DFT results

r²SCAN predicts that a defect pair of S at the N position and a H interstitial defect in wurtzite gallium mononitride [P6₃mc, no. 186] (spin state with total moment 0 μB for defect charge +2 and 1 μB for defect charge +1) (remark: one charge is never the lowest (negative U); the pair isn't bound at some charges; such values missed their lab check) has a relaxation energy (charge +2, from the geometry of charge +1) of 0.83 eV, a Huang Rhys factor (charge +2, from the geometry of charge +1) of 24, an effective phonon energy (charge +2, along the +2/+1 configuration coordinate) of 30 meV, an effective phonon energy (charge +1, along the +2/+1 configuration coordinate) of 30 meV and an emission width at 0 K (hole capture at charge +1) of 0.44 eV.